Calculated properties

According to r2SCAN meta-GGA, a P dopant on a Ca site in CaF2 in Fm-3m, #225 (remark: this charge state isn't settled) has a dNN(P–Ca) at q = -4 of 2.65 Å, an off-center distance of the P dopant, charge state -4 of 1.35 Å, a dNN(P–Ca) at q = -5 of 2.82 Å and an off-center distance of the P dopant, charge state -5 of 1.32 Å.